TiC (P63/mmc) (at 8 GPa) was studied in SCAN, where its N(E) within ~0.2 eV of E_F equals 0.234 states/eV per atom and its mean carrier speed at the Fermi energy equals 4.519 10⁵ m/s. Ni2AsI (R3m) (at 0.5 GPa) was studied in rev-vdW-DF2, where its N(E) within ~0.2 eV of E_F equals 1.089 states/eV per atom and its mean carrier speed at the Fermi energy equals 2.686 10⁵ m/s.